First-principles data

[vdW-DF2] Pt₂S₃ (space group R3̄m), at 4.5 GPa: density of states within about 0.2 eV of the Fermi level = 0.240 states/eV per atom
[HSE06] LaPtPb₂Si (space group I4mm), uniaxial [110] strain of +2.4%: density of states within about 0.2 eV of the Fermi level = 0.262 states/eV per atom
[HSE06] Hf₄Pd₅In (space group P4/mmm): density of states within about 0.2 eV of the Fermi level = 0.567 states/eV per atom
[AM05] Ti₃Mo₂C₂N₃ (space group R3m), at 5 GPa: density of states within about 0.2 eV of the Fermi level = 0.484 states/eV per atom
[PBEsol] Zr4Ga3Al (space group Pmm2): density of states within about 0.2 eV of the Fermi level = 0.654 states/eV per atom, shear modulus (Hill average) = 66.64 GPa, Young's modulus (Hill average) = 168.8 GPa, Poisson's ratio (Hill average) = 0.266, longitudinal speed of sound in a polycrystal = 5.641 km/s, transverse speed of sound in a polycrystal = 3.183 km/s
[r2SCAN] full-Heusler MnCo₂Si: density of states within about 0.2 eV of the Fermi level = 0.276 states/eV per atom, mean Fermi velocity = 5.708 10⁵ m/s, spin polarisation near the Fermi level = 98.75 %, shear modulus (Hill average) = 128.4 GPa, Young's modulus (Hill average) = 326.0 GPa, elastic constant C11 = 352.9 GPa
[rev-vdW-DF2] PtCd₄ (space group Ccce), lattice fixed to that of PtSn₄: density of states within about 0.2 eV of the Fermi level = 0.397 states/eV per atom
[vdW-DF2] Hf₃V (space group Cmcm): density of states within about 0.2 eV of the Fermi level = 1.236 states/eV per atom